{"compound": "gas-phase electron-impact dissociative ionization e + PdOCl → PdCl⁺ + O + 2e", "method": "PBE0-D3(BJ)//ωB97X-D3(BJ)", "remark": "not checked against measurements", "thermochemical onset at 0 K [eV]": 12.21}
{"compound": "the gas-phase dissociative electron attachment e⁻ + Os(OH) → Os⁻ + OH", "method": "r2SCAN-D4//ωB97X-D3(BJ)", "remark": "not checked against measurements", "thermochemical onset at 0 K [eV]": 2.83}